Within HSE12s, Ge2 Mn1 Se4 in R3̄m is found to have a calculated band gap of 0.0 eV.
Cu1 Ru2 Ta1 in Fm3̄m (lattice parameters set to TaRu₂Al values) was studied in DFT (r2SCAN), where its calculated band gap equals 0.0 eV.
Ag5 Ba2 Bi1 S1 Se5 in Cm was studied in hybrid DFT (HSE06), where its calculated band gap equals 1.6 eV.
When ZnSe0.5Te0.5 (alloy, F-43m) is measured, the band gap is 2.12 eV. Zn2SeTe in Pmc21 was studied in DFT (r2SCAN), where its calculated band gap equals 1.6 eV.
Within hybrid DFT (HSE06), HgGeSb2 in R-3m is found to have a calculated band gap of 0.0 eV.
When Bi2 O6 Sr1 (P-31m) at ambient pressure is measured, the optical gap is 1.93 eV (diffuse reflectance). Within PBE0, Bi2 O6 Sr1 in P3̄1m (under 6 GPa) is found to have a calculated band gap of 3.6 eV.
ordered Mg₀.₂₅Zn₀.₇₅Se in Pm (lattice parameters set to MgZn₃S₄ values) was studied in DSH, where its calculated band gap equals 4.0 eV.
Ni1 Pd4 in I4/mmm (uniaxial strain ∥ [110]: -1%) was studied in hybrid DFT (HSE06), where its calculated band gap equals 0.0 eV.